Simulation summary

Q: What does PBEsol give for a neutral Ir vacancy in HfIrGe (P6_3mc) (36-atom host supercell, chemical potentials taken from the elemental phases)?
A: The E_form is 1.68 eV.

Q: What does PBEsol give for a neutral La vacancy in La6IrO12 (R-3) (38-atom host supercell, chemical potentials taken from the elemental phases)?
A: The E_form is 11.65 eV.

Task: estimate the HSE06 result for a neutral Sn-on-Pt antisite defect (5-fold site) in Ba2Pt3AgSn4 (P-4m2) (30-atom host supercell, chemical potentials taken from the elemental phases) (remark: doubtful: it includes the strain energy of another functional's geometry).
Answer: E_form 1.35 eV

Q: What does mBEEF give for a neutral As vacancy (site 2 of 3) in Al5As3Sb2 (R3m) (40-atom host supercell, chemical potentials taken from the elemental phases) (remark: doubtful: it includes the strain energy of another functional's geometry)?
A: The E_form is 4.46 eV.

Q: What does r²SCAN give for a neutral Si vacancy in Zr4C3Si (P6_3/mmc) (64-atom host supercell, chemical potentials taken from the elemental phases) (remark: doubtful)?
A: The E_form is 1.87 eV.

Task: estimate the rMS-RPBEl result for a neutral Pt-on-Nb antisite defect in Nb2PtPd9 (P4/mmm) (24-atom host supercell, chemical potentials taken from the elemental phases) (remark: doubtful: it includes the strain energy of another functional's geometry).
Answer: E_form 1.73 eV

Q: What does r²SCAN give for a neutral Cr vacancy (site 2 of 2) in Cr4InAlC2 (P-6m2) (32-atom cell, from the pure elements) (remark: doubtful: the cells may be in different spin or electronic states, so their differences needn't come from the stated change)?
A: The E_form is -0.80 eV.

Task: estimate the optB86b-vdW result for a neutral Ta vacancy (site 2 of 3) in Ta3TiVC5 (R3m) (40-atom cell, from the pure elements) (remark: doubtful: it includes the strain energy of another functional's geometry).
Answer: E_form 5.79 eV

Q: What does r²SCAN-L give for a neutral Sr vacancy in SrMgAl3 (I-4m2) (45-atom host supercell, chemical potentials taken from the elemental phases) (remark: doubtful: it includes the strain energy of another functional's geometry)?
A: The E_form is 2.92 eV.

Task: estimate the r²SCAN+D3(BJ) result for a neutral Mg self-interstitial in MgAuF5 (P-1) (28-atom host supercell, chemical potentials taken from the elemental phases).
Answer: E_form -5.41 eV

Task: estimate the r²SCAN result for a neutral S vacancy in VPdS2 (P-6m2) (36-atom host supercell, chemical potentials taken from the elemental phases).
Answer: E_form 3.21 eV

Task: estimate the GAM result for the neutral Cu interstitial in SnAl2O4 (Ama2) (42-atom host supercell, chemical potentials taken from the elemental phases) (remark: doubtful: it includes the strain energy of another functional's geometry).
Answer: E_form 3.38 eV